Relaxed structures from a DFT study of an O vacancy holding one H in amorphous Al-Sn-Zn oxide (Al:Sn:Zn = 1:2:4)

They can include metastable forms and reference structures, such as a clean host or a free molecule. Learned potentials proposed many of the starting structures, and made any amorphous part.

A periodic cell (Al10O95Sn20Zn40), relaxed in r2SCAN:
165
Lattice="12.6538 0 0 0 12.6538 0 0 0 12.6538" pbc="T T T"
Sn 9.204 4.557 0.056
Zn 0.021 12.267 0.092
O 9.363 6.689 0.165
Sn 3.575 6.095 0.251
Sn 3.46 12.13 0.252
Al 12.408 9.321 0.419
O 8.161 11.94 0.466
O 3.31 1.408 0.75
O 6.619 8.964 0.822
Zn 11.618 6.391 0.87
O 1.393 3.506 0.964
Zn 6.314 1.178 1.081
O 10.975 4.572 1.069
O 3.676 8.001 1.144
O 5.293 12.21 1.162
Sn 9.464 0.667 1.279
O 5.338 5.952 1.282
O 5.455 2.925 1.351
Sn 12.173 2.895 1.386
O 2.738 10.691 1.395
O 2.038 5.959 1.487
Sn 8.543 7.939 1.533
O 9.405 9.697 1.458
O 12.533 10.761 1.455
Zn 6.664 10.891 1.505
O 0.114 0.91 1.602
O 12.239 8.025 1.564
Al 6.19 4.459 1.799
O 8.023 4.463 1.784
O 10.465 2.167 2.223
Sn 5.331 7.928 2.24
O 7.878 1.275 2.467
Zn 3.722 2.28 2.45
Al 1.611 4.545 2.546
O 10.279 12.124 2.691
Zn 8.95 3.075 2.905
O 9.689 6.954 2.893
O 7.136 7.409 2.858
Zn 2.292 7.248 2.953
Sn 12.339 12.162 3.004
O 5.043 9.785 3.075
O 0.178 3.595 3.161
O 3.143 3.953 3.227
Zn 12.468 9.054 3.174
Sn 3.094 10.539 3.323
Zn 9.413 10.522 3.287
O 7.302 11.142 3.413
O 6.085 4.686 3.568
Zn 7.945 5.686 3.555
O 1.751 12.013 3.607
O 1.824 9.01 3.707
O 4.145 7.221 3.802
O 1.256 5.806 3.912
Zn 4.349 5.328 4.197
Sn 7.644 0.302 4.323
O 3.391 1.512 4.34
O 11.912 10.632 4.31
O 8.525 3.881 4.562
O 12.09 7.817 4.617
Al 5.928 10.452 4.621
O 12.46 0.596 4.73
O 6.252 1.657 4.667
Zn 12.48 2.608 4.674
Sn 10.052 7.471 4.816
O 9.281 9.34 4.751
O 4.17 11.195 4.931
Zn 6.573 3.515 5.046
Al 0 6.16 5.045
O 10.969 5.578 5.099
Zn 2.805 3.278 5.172
O 9.309 0.425 5.308
Sn 1.899 0.558 5.319
O 8.28 6.495 5.308
Zn 4.875 0.64 5.521
O 6.177 8.921 5.491
Zn 1.225 8.592 5.593
Zn 4.285 7.943 5.729
O 6.528 11.861 5.692
O 11.054 2.909 5.822
O 3.672 4.719 5.894
Al 6.966 7.406 6.05
O 1.292 2.379 6.082
Sn 9.692 4.366 6.105
Sn 12.126 11.28 6.234
O 5.489 6.532 6.34
Al 10.164 1.488 6.368
O 1.421 11.689 6.464
O 2.898 8.94 6.574
Zn 9.153 9.718 6.634
O 0.55 6.585 6.673
O 6.298 3.764 6.898
O 10.123 7.827 6.853
O 0.124 9.483 6.938
Zn 3.397 10.945 6.869
O 3.575 0.553 6.955
O 9.032 2.596 7.187
O 11.48 0.637 7.294
O 10.48 10.984 7.354
Sn 4.818 4.98 7.535
O 7.617 7.696 7.643
Zn 6.731 11.832 7.633
Zn 11.861 7.878 7.677
O 9.609 5.284 7.823
Zn 0.133 2.192 7.863
O 5.108 10.59 7.883
Zn 7.202 2.472 7.98
O 7.891 10.312 7.955
Zn 1.547 6.023 8.164
Zn 6.369 9.04 8.227
Zn 1.706 9.181 8.213
Al 9.147 6.977 8.281
O 3.414 6.221 8.394
O 3.827 3.383 8.467
O 6.783 0.75 8.737
O 1.371 1.047 8.848
Sn 3.283 1.51 8.816
O 11.845 3.547 8.866
Zn 9.808 3.437 9.005
O 2.561 10.675 9.043
Sn 10.706 12.259 8.981
O 0.54 7.99 9.211
O 10.229 8.201 9.346
O 5.74 5.521 9.358
O 7.821 3.498 9.528
Zn 8.877 9.688 9.459
O 10.115 1.376 9.604
O 12.277 11.251 9.668
Sn 4.429 10.65 9.789
O 4.33 0.12 9.853
O 1.32 5.094 9.902
O 8.405 6.427 9.855
Zn 4.459 6.975 9.854
Zn 1.369 12.032 9.894
O 5.356 8.745 9.965
Zn 3.064 4.254 10.119
Al 7.288 5.119 10.082
Zn 12.06 9.346 10.178
O 9.459 11.347 10.236
Al 6.079 0.292 10.284
O 6.274 11.227 10.596
Sn 12.216 4.378 10.667
O 3.017 2.337 10.754
O 10.201 4.218 10.95
Zn 1.124 7.124 10.951
Zn 9.505 7.481 11.054
Zn 7.601 2.633 11.235
O 3.1 7.216 11.297
Zn 10.609 1.737 11.366
O 8.399 9.189 11.376
Zn 6.475 9.438 11.524
O 6.129 1.473 11.612
O 12.229 6.152 11.649
O 3.871 10.555 11.706
O 4.037 4.559 11.784
O 7.382 4.613 11.825
O 1.673 12.539 11.813
O 12.321 2.61 11.861
O 0.991 9 11.88
O 11.101 9.533 11.902
Zn 4.489 2.685 12.145
Zn 1.738 2.07 12.21
Sn 9.516 10.735 12.186
O 10.722 12.551 12.449
Zn 2.797 9.137 12.491
O 9.051 2.286 12.559

A periodic cell (Al10HO94Sn20Zn40, charge +1), relaxed in r2SCAN:
165
Lattice="12.6538 0 0 0 12.6538 0 0 0 12.6538" pbc="T T T"
O 9.532 6.602 0.032
Sn 9.218 4.5 0.063
Zn 0.057 12.245 0.117
Sn 3.644 6.111 0.269
Sn 3.459 12.118 0.272
Al 12.43 9.317 0.422
O 8.181 11.959 0.464
O 3.307 1.396 0.77
Zn 11.662 6.372 0.774
O 1.378 3.536 0.92
O 11.029 4.568 1.022
Sn 8.654 8.111 0.994
O 6.71 8.886 0.958
Zn 6.312 1.163 1.077
O 3.79 8.001 1.152
O 5.304 12.19 1.15
Sn 9.462 0.69 1.286
O 5.419 5.952 1.285
O 5.444 2.903 1.358
Sn 12.184 2.882 1.379
O 9.585 9.779 1.436
O 2.733 10.674 1.412
O 2.068 5.974 1.462
O 12.21 7.995 1.529
O 12.556 10.739 1.489
Zn 6.676 10.905 1.539
O 0.123 0.908 1.602
Al 6.19 4.425 1.787
O 8.022 4.43 1.777
O 10.458 2.196 2.206
Sn 5.354 7.889 2.38
O 7.873 1.28 2.473
Zn 3.706 2.276 2.466
Al 1.601 4.56 2.523
O 10.287 12.158 2.687
O 9.121 7.162 2.754
Zn 8.932 3.047 2.935
Zn 2.234 7.251 2.948
Sn 12.337 12.175 3.018
O 0.21 3.554 3.147
Zn 12.45 9.096 3.138
O 5.019 9.795 3.094
O 3.125 3.966 3.227
H 6.782 7.435 3.218
Sn 3.078 10.528 3.346
Zn 9.436 10.537 3.274
O 7.273 11.159 3.422
Zn 7.894 5.693 3.474
O 6.077 4.715 3.555
O 1.746 12.01 3.62
O 1.774 9.01 3.723
O 1.142 5.832 3.843
O 4.029 7.207 3.844
Zn 4.325 5.326 4.231
Sn 7.643 0.293 4.345
O 11.873 10.65 4.305
O 3.391 1.512 4.355
O 8.479 3.902 4.546
O 11.909 7.832 4.485
Al 5.91 10.469 4.643
O 12.459 0.591 4.748
O 6.253 1.65 4.682
Zn 12.507 2.599 4.673
Sn 9.896 7.533 4.714
O 9.191 9.412 4.756
O 10.83 5.611 4.949
O 4.166 11.221 4.948
Zn 6.548 3.52 5.042
Al 12.523 6.21 4.956
Zn 2.792 3.265 5.169
O 8.155 6.551 5.202
O 9.33 0.422 5.281
Sn 1.912 0.54 5.338
O 6.122 8.924 5.488
Zn 4.886 0.643 5.552
Zn 1.195 8.557 5.602
Zn 4.227 7.945 5.744
O 6.559 11.841 5.741
O 11.054 2.911 5.787
O 3.627 4.707 5.917
Al 6.88 7.41 6.045
O 1.292 2.359 6.092
Sn 9.685 4.346 6.057
Sn 12.108 11.299 6.22
O 5.418 6.514 6.315
Al 10.175 1.481 6.35
O 1.405 11.688 6.489
O 0.482 6.651 6.579
O 2.872 8.974 6.57
Zn 9.118 9.699 6.67
O 10.032 7.814 6.769
O 6.282 3.752 6.896
O 0.081 9.482 6.906
Zn 3.437 10.959 6.893
O 3.586 0.536 6.978
O 9.028 2.578 7.158
O 11.466 0.625 7.297
O 10.458 10.973 7.335
Sn 4.804 4.97 7.541
O 7.541 7.618 7.636
Zn 11.758 7.955 7.694
Zn 6.805 11.741 7.69
Zn 0.148 2.155 7.834
O 9.611 5.261 7.765
O 5.136 10.545 7.923
Zn 7.193 2.442 7.963
Zn 1.534 6.118 8.082
O 7.948 10.201 8.117
Al 9.098 6.931 8.203
Zn 1.687 9.248 8.17
Zn 6.393 8.99 8.321
O 3.39 6.201 8.425
O 3.849 3.381 8.49
O 6.817 0.711 8.743
Sn 3.314 1.512 8.833
O 11.818 3.481 8.838
O 1.397 1.084 8.864
Zn 9.791 3.395 8.968
Sn 10.659 12.209 8.963
O 2.567 10.694 9.061
O 0.587 8.011 9.181
O 10.299 8.026 9.256
O 5.748 5.529 9.352
O 7.828 3.489 9.502
O 10.046 1.315 9.61
Zn 9.005 9.455 9.607
O 12.298 11.296 9.635
O 8.444 6.403 9.826
Sn 4.435 10.643 9.816
O 4.353 0.115 9.87
O 1.307 5.108 9.88
Zn 4.467 6.965 9.872
Zn 1.384 12.079 9.885
O 5.376 8.731 10.041
Zn 3.069 4.277 10.121
Al 7.303 5.116 10.069
O 9.463 11.226 10.233
Al 6.103 0.281 10.294
Zn 12.328 9.441 10.264
Sn 12.237 4.32 10.606
O 6.286 11.218 10.633
O 3.035 2.351 10.766
Zn 10.148 6.747 10.777
O 10.21 4.364 10.889
Zn 1.168 7.093 10.883
Zn 7.613 2.62 11.203
Zn 10.653 1.659 11.335
O 3.108 7.211 11.316
O 12.096 6.233 11.448
Zn 6.536 9.469 11.531
O 6.151 1.47 11.618
O 8.454 9.126 11.649
O 3.878 10.548 11.727
O 12.309 2.607 11.826
O 4.057 4.571 11.788
O 7.408 4.595 11.811
O 1.684 12.539 11.818
O 1.03 8.98 11.891
O 11.192 9.612 11.863
Zn 4.502 2.688 12.145
Zn 1.763 2.069 12.216
Sn 9.604 10.798 12.2
O 9.101 2.304 12.513
Zn 2.842 9.111 12.52
O 10.758 12.578 12.456

A periodic cell (Al10HO94Sn20Zn40, charge +1), relaxed in HSE06:
165
Lattice="12.6538 0 0 0 12.6538 0 0 0 12.6538" pbc="T T T"
O 9.513 6.607 0.037
Sn 9.217 4.5 0.06
Zn 0.058 12.247 0.142
Sn 3.648 6.104 0.276
Sn 3.46 12.115 0.28
Al 12.429 9.319 0.437
O 8.202 11.956 0.467
O 3.319 1.386 0.765
Zn 11.642 6.378 0.762
O 1.368 3.521 0.936
O 11.016 4.563 1.016
Sn 8.646 8.114 0.995
O 6.718 8.881 0.956
Zn 6.305 1.168 1.068
O 3.798 7.992 1.148
O 5.308 12.188 1.127
Sn 9.47 0.683 1.292
O 5.411 5.947 1.289
O 5.441 2.907 1.358
Sn 12.175 2.887 1.382
O 9.577 9.774 1.427
O 2.753 10.683 1.426
O 2.088 5.957 1.47
O 12.205 7.995 1.53
O 12.565 10.735 1.509
Zn 6.684 10.912 1.536
O 0.108 0.913 1.619
Al 6.188 4.425 1.787
O 8.018 4.426 1.766
O 10.45 2.198 2.188
Sn 5.347 7.893 2.379
O 7.88 1.262 2.474
Zn 3.692 2.28 2.463
Al 1.589 4.555 2.526
O 10.296 12.157 2.687
O 9.095 7.176 2.753
Zn 8.914 3.038 2.923
Zn 2.237 7.236 2.957
Sn 12.336 12.175 3.025
O 0.185 3.569 3.144
Zn 12.457 9.096 3.147
O 5.002 9.786 3.102
O 3.103 3.959 3.239
H 6.773 7.461 3.21
Zn 9.43 10.534 3.265
Sn 3.069 10.524 3.355
O 7.263 11.165 3.424
Zn 7.897 5.684 3.473
O 6.082 4.708 3.552
O 1.738 11.994 3.634
O 1.781 9.004 3.732
O 1.124 5.836 3.841
O 4.035 7.199 3.841
Zn 4.324 5.315 4.216
Sn 7.631 0.29 4.345
O 11.876 10.663 4.317
O 3.37 1.498 4.353
O 8.49 3.904 4.546
O 11.878 7.828 4.469
Al 5.903 10.468 4.638
O 12.466 0.595 4.735
O 6.251 1.641 4.677
Zn 12.497 2.595 4.665
Sn 9.879 7.535 4.713
O 9.197 9.411 4.752
Al 12.506 6.221 4.949
O 4.161 11.217 4.939
Zn 6.557 3.511 5.047
O 10.819 5.616 4.958
Zn 2.784 3.263 5.179
O 8.141 6.567 5.19
O 9.306 0.439 5.28
Sn 1.897 0.54 5.334
Zn 4.866 0.631 5.527
O 6.117 8.925 5.485
Zn 1.21 8.535 5.617
Zn 4.239 7.954 5.734
O 6.55 11.839 5.734
O 11.048 2.908 5.785
O 3.674 4.68 5.911
Al 6.875 7.413 6.048
O 1.286 2.354 6.082
Sn 9.691 4.337 6.05
Sn 12.113 11.291 6.22
Al 10.172 1.478 6.348
O 5.416 6.531 6.353
O 1.389 11.704 6.489
O 0.497 6.663 6.56
O 2.881 8.978 6.576
Zn 9.127 9.696 6.671
O 10.032 7.813 6.758
O 6.287 3.754 6.901
O 0.086 9.484 6.899
Zn 3.447 10.97 6.896
O 3.575 0.541 6.973
O 9.038 2.581 7.157
O 11.461 0.617 7.285
O 10.477 10.976 7.337
Sn 4.815 4.962 7.545
O 7.548 7.633 7.628
O 9.604 5.261 7.741
Zn 11.753 7.969 7.698
Zn 6.806 11.739 7.689
Zn 0.14 2.146 7.841
O 5.137 10.555 7.937
Zn 7.204 2.447 7.969
Zn 1.528 6.119 8.089
O 7.958 10.205 8.123
Al 9.096 6.929 8.188
Zn 1.687 9.268 8.165
Zn 6.397 9.002 8.32
O 3.388 6.155 8.446
O 3.865 3.366 8.483
O 6.818 0.711 8.743
Sn 3.316 1.516 8.825
O 1.41 1.092 8.865
O 11.82 3.485 8.851
Zn 9.799 3.4 8.959
Sn 10.681 12.199 8.961
O 2.579 10.698 9.07
O 0.6 8.022 9.184
O 10.295 8.007 9.241
O 5.754 5.519 9.352
O 7.841 3.486 9.506
O 10.087 1.294 9.608
Zn 9.028 9.455 9.606
O 12.317 11.302 9.627
O 8.438 6.401 9.807
Sn 4.438 10.654 9.82
O 4.352 0.124 9.851
O 1.288 5.101 9.886
Zn 4.473 6.957 9.877
Zn 1.399 12.093 9.895
O 5.368 8.742 10.038
Zn 3.068 4.28 10.106
Al 7.312 5.111 10.06
O 9.5 11.219 10.236
Al 6.094 0.289 10.286
Zn 12.374 9.463 10.297
Sn 12.229 4.32 10.613
O 6.271 11.229 10.636
O 3.031 2.354 10.757
Zn 10.135 6.726 10.768
O 10.209 4.382 10.895
Zn 1.169 7.082 10.882
Zn 7.617 2.626 11.209
Zn 10.648 1.656 11.345
O 3.112 7.2 11.329
O 12.095 6.221 11.449
Zn 6.545 9.468 11.517
O 6.148 1.478 11.604
O 8.461 9.138 11.652
O 3.859 10.568 11.718
O 12.301 2.628 11.832
O 4.045 4.577 11.789
O 7.422 4.599 11.802
O 1.686 12.539 11.838
O 1.028 8.98 11.908
O 11.205 9.636 11.877
Zn 4.499 2.695 12.132
Zn 1.77 2.067 12.218
Sn 9.611 10.798 12.201
O 9.102 2.306 12.516
Zn 2.853 9.108 12.514
O 10.755 12.577 12.468

A periodic cell (Al10O95Sn20Zn40), relaxed in HSE06:
165
Lattice="12.6538 0 0 0 12.6538 0 0 0 12.6538" pbc="T T T"
Sn 9.202 4.556 0.05
Zn 0.024 12.266 0.126
O 9.34 6.686 0.153
Sn 3.572 6.089 0.262
Sn 3.461 12.13 0.27
Al 12.398 9.326 0.467
O 8.19 11.929 0.462
O 3.324 1.401 0.749
O 6.616 8.968 0.812
Zn 11.635 6.379 0.865
O 1.383 3.493 0.981
Zn 6.308 1.185 1.076
O 10.963 4.565 1.059
O 3.684 7.992 1.135
O 5.3 12.21 1.142
Sn 9.475 0.658 1.281
O 5.453 2.93 1.347
O 5.327 5.945 1.277
Sn 12.165 2.897 1.388
O 9.394 9.68 1.441
O 2.76 10.699 1.417
O 2.047 5.95 1.497
Sn 8.545 7.928 1.524
O 12.546 10.757 1.502
Zn 6.67 10.894 1.491
O 0.101 0.915 1.623
O 12.228 8.021 1.584
Al 6.189 4.46 1.793
O 8.019 4.458 1.77
O 10.459 2.166 2.204
Sn 5.329 7.935 2.228
Zn 3.707 2.291 2.446
O 7.887 1.253 2.463
Al 1.596 4.545 2.553
O 10.288 12.121 2.689
O 7.126 7.397 2.813
Zn 8.936 3.069 2.89
O 9.666 6.955 2.898
Zn 2.295 7.233 2.973
Sn 12.335 12.171 3.025
O 5.026 9.773 3.08
O 0.149 3.619 3.153
O 3.122 3.953 3.236
Zn 12.484 9.065 3.201
Sn 3.08 10.526 3.341
Zn 9.398 10.517 3.263
O 7.292 11.148 3.407
Zn 7.937 5.688 3.549
O 6.089 4.674 3.561
O 1.743 11.993 3.629
O 1.83 8.998 3.734
O 4.155 7.213 3.786
O 1.236 5.809 3.921
Zn 4.356 5.322 4.191
Sn 7.635 0.294 4.318
O 3.367 1.503 4.336
O 11.917 10.659 4.342
O 8.534 3.882 4.56
O 12.059 7.817 4.609
Al 5.922 10.451 4.61
O 12.477 0.626 4.71
O 6.253 1.644 4.654
Zn 12.476 2.623 4.667
O 9.289 9.342 4.736
Sn 10.034 7.471 4.814
O 4.169 11.191 4.92
Zn 6.583 3.502 5.045
Al 12.63 6.173 5.048
O 10.956 5.579 5.108
Zn 2.8 3.278 5.175
O 9.289 0.434 5.301
Sn 1.881 0.564 5.317
O 8.259 6.513 5.291
Zn 4.857 0.629 5.489
O 6.17 8.922 5.479
Zn 1.211 8.527 5.636
Zn 4.291 7.953 5.71
O 6.524 11.857 5.681
O 11.052 2.903 5.825
O 3.691 4.708 5.891
Al 6.951 7.408 6.045
O 1.288 2.383 6.074
Sn 9.697 4.349 6.095
O 5.477 6.537 6.346
Sn 12.137 11.26 6.255
Al 10.162 1.479 6.361
O 1.405 11.714 6.474
O 2.903 8.949 6.569
Zn 9.155 9.714 6.621
O 0.555 6.623 6.661
O 10.104 7.824 6.832
O 3.569 0.562 6.944
O 6.282 3.755 6.896
Zn 3.409 10.957 6.865
O 0.126 9.481 6.958
O 9.037 2.588 7.179
O 11.472 0.622 7.281
O 10.503 10.972 7.377
Sn 4.82 4.979 7.53
O 7.592 7.692 7.636
Zn 6.74 11.817 7.629
O 9.58 5.271 7.794
Zn 11.792 7.959 7.786
Zn 0.125 2.194 7.857
O 5.107 10.594 7.897
Zn 7.208 2.471 7.977
O 7.906 10.302 7.96
Zn 1.551 6.003 8.129
Zn 6.376 9.049 8.241
Zn 1.729 9.188 8.201
Al 9.112 6.954 8.258
O 3.414 6.206 8.394
O 3.824 3.385 8.455
O 6.781 0.743 8.728
O 1.393 1.084 8.838
Sn 3.298 1.524 8.795
O 11.837 3.546 8.874
Zn 9.804 3.441 9.002
Sn 10.725 12.26 8.981
O 2.566 10.681 9.063
O 0.558 8.044 9.252
O 10.192 8.124 9.299
O 5.721 5.495 9.363
Zn 8.954 9.675 9.432
O 7.82 3.482 9.53
O 10.144 1.363 9.605
O 12.316 11.323 9.687
O 4.328 0.131 9.824
O 8.364 6.404 9.833
Sn 4.43 10.662 9.794
O 1.298 5.085 9.874
Zn 4.457 6.971 9.854
Zn 1.413 12.093 9.902
O 5.342 8.755 9.97
Zn 3.053 4.252 10.111
Al 7.271 5.093 10.079
O 9.499 11.335 10.229
Al 6.068 0.298 10.268
Zn 12.319 9.475 10.327
O 6.255 11.237 10.598
O 3.021 2.337 10.742
Sn 12.208 4.366 10.667
Zn 1.138 7.079 10.928
O 10.2 4.238 10.952
Zn 9.463 7.455 11.021
Zn 7.614 2.62 11.24
O 3.096 7.203 11.311
Zn 10.615 1.724 11.373
O 8.42 9.196 11.36
Zn 6.497 9.438 11.505
O 6.127 1.475 11.595
O 12.268 6.113 11.666
O 3.845 10.584 11.698
O 4.003 4.561 11.792
O 7.387 4.598 11.821
O 1.678 12.546 11.844
O 12.318 2.626 11.865
O 0.987 9.019 11.922
O 11.132 9.579 11.921
Zn 4.492 2.689 12.132
Zn 1.751 2.072 12.215
Sn 9.526 10.733 12.174
Zn 2.814 9.141 12.491
O 10.726 12.549 12.46
O 9.06 2.278 12.559

A periodic cell (Al10O95Sn20Zn40), relaxed in r2SCAN:
165
Lattice="12.6538 0 0 0 12.6538 0 0 0 12.6538" pbc="T T T"
Sn 9.168 4.536 0.062
Zn 12.641 12.272 0.092
O 9.361 6.657 0.154
Sn 3.554 6.1 0.25
Sn 3.423 12.143 0.253
Al 12.384 9.298 0.464
O 8.14 11.946 0.466
O 3.278 1.424 0.74
O 6.559 9.004 0.806
O 1.378 3.518 0.973
Zn 6.29 1.193 1.073
O 10.955 4.614 1.062
O 3.661 8.009 1.145
O 5.258 12.232 1.162
Sn 9.439 0.67 1.273
O 5.421 2.932 1.347
O 5.313 5.955 1.282
Sn 8.442 8.004 1.332
Sn 12.152 2.92 1.376
O 2.729 10.692 1.399
O 2.032 5.969 1.497
Zn 11.174 6.478 1.495
O 9.405 9.706 1.458
O 12.526 10.764 1.472
Zn 6.636 10.927 1.499
O 0.092 0.93 1.595
O 12.25 8.02 1.632
Al 6.156 4.461 1.797
O 7.99 4.462 1.79
O 10.438 2.187 2.198
Sn 5.31 7.933 2.246
Zn 3.678 2.293 2.441
O 7.855 1.276 2.478
Al 1.582 4.569 2.552
O 10.263 12.131 2.682
O 9.707 7.034 2.802
O 7.154 7.41 2.756
Zn 8.91 3.058 2.906
Zn 2.265 7.272 2.948
Sn 12.32 12.189 3.003
O 5.03 9.784 3.088
O 0.125 3.65 3.151
O 3.104 3.96 3.242
Zn 12.483 9.115 3.211
Zn 9.395 10.519 3.275
Sn 3.091 10.557 3.328
O 7.278 11.154 3.406
Zn 7.891 5.707 3.518
O 6.052 4.691 3.567
O 1.744 12.028 3.6
O 1.827 9.027 3.735
O 4.133 7.225 3.804
O 1.23 5.835 3.924
Zn 4.315 5.335 4.201
Sn 7.645 0.296 4.336
O 3.39 1.521 4.34
O 11.898 10.675 4.327
O 8.506 3.905 4.546
O 12.062 7.839 4.614
Al 5.934 10.459 4.624
O 12.463 0.642 4.708
O 6.264 1.654 4.713
Zn 12.487 2.641 4.662
Sn 10.024 7.501 4.785
O 9.263 9.368 4.759
O 4.184 11.222 4.93
Zn 6.556 3.525 5.045
O 10.943 5.595 5.056
Al 12.63 6.19 5.068
Zn 2.811 3.283 5.188
O 8.243 6.541 5.24
O 9.33 0.425 5.28
Sn 1.888 0.573 5.309
Zn 4.872 0.636 5.527
O 6.176 8.922 5.481
Zn 1.21 8.585 5.621
Zn 4.28 7.977 5.712
O 6.562 11.839 5.718
O 11.058 2.913 5.821
O 3.685 4.718 5.91
O 1.288 2.395 6.079
Sn 9.689 4.36 6.077
Al 6.948 7.41 6.06
Sn 12.112 11.303 6.251
Al 10.169 1.482 6.355
O 5.454 6.564 6.367
O 1.41 11.707 6.456
O 2.897 8.963 6.574
O 0.523 6.624 6.694
Zn 9.135 9.699 6.664
O 10.089 7.82 6.82
O 6.324 3.803 6.896
O 0.108 9.506 6.946
Zn 3.411 10.977 6.875
O 3.571 0.556 6.956
O 9.019 2.577 7.163
O 11.473 0.624 7.289
O 10.458 10.982 7.352
Sn 4.832 4.992 7.551
O 7.594 7.642 7.664
Zn 11.799 7.964 7.741
Zn 6.774 11.78 7.666
Zn 0.118 2.197 7.842
O 9.588 5.268 7.79
O 5.116 10.574 7.893
Zn 7.181 2.465 7.965
O 7.911 10.244 8.046
Zn 1.505 6.107 8.219
Zn 1.712 9.229 8.196
Al 9.148 6.956 8.27
Zn 6.372 9.006 8.277
O 3.894 3.373 8.485
O 3.38 6.128 8.488
O 6.79 0.738 8.731
O 1.369 1.084 8.832
Sn 3.285 1.526 8.812
O 11.809 3.548 8.831
Zn 9.772 3.393 8.967
O 2.554 10.724 9.029
Sn 10.667 12.23 8.986
O 0.592 8.03 9.211
O 5.786 5.589 9.348
O 10.29 8.152 9.285
O 7.799 3.506 9.51
O 10.09 1.352 9.6
Zn 8.911 9.546 9.563
O 12.286 11.287 9.662
O 4.323 0.136 9.849
Sn 4.417 10.664 9.79
O 8.528 6.397 9.892
Zn 4.444 6.972 9.893
Zn 1.367 12.088 9.887
O 1.281 5.117 9.984
O 5.329 8.748 9.987
Zn 3.054 4.29 10.089
Al 7.327 5.15 10.076
O 9.449 11.284 10.234
Al 6.069 0.304 10.278
Zn 12.227 9.425 10.273
Sn 12.143 4.393 10.623
O 6.251 11.24 10.603
O 2.989 2.364 10.742
O 10.149 4.109 10.96
Zn 1.037 7.098 10.963
Zn 10.075 7.083 10.962
Zn 7.564 2.649 11.216
O 11.9 6.286 11.313
O 3.043 7.222 11.308
Zn 10.567 1.775 11.36
O 8.409 9.148 11.485
Zn 6.505 9.46 11.491
O 6.103 1.485 11.606
O 3.818 10.578 11.692
O 4.03 4.582 11.764
O 7.361 4.62 11.816
O 1.639 12.555 11.814
O 12.297 2.647 11.857
O 0.964 8.975 11.911
O 11.122 9.557 11.915
Zn 4.461 2.701 12.129
Zn 1.711 2.1 12.196
Sn 9.511 10.73 12.194
O 10.698 12.564 12.44
Zn 2.793 9.13 12.473
O 8.993 2.28 12.569
